Calculated properties

Calculations on Pt2Co2Fe3Mn3 (P4mm) with DFT-r2SCAN yield a DOS within ~0.2 eV of E_F of 0.353 states/eV per atom, a spin polarization P close to the Fermi level of -22.10 % and a largest local magnetic moment (spin contribution) of 3.741 Bohr magnetons.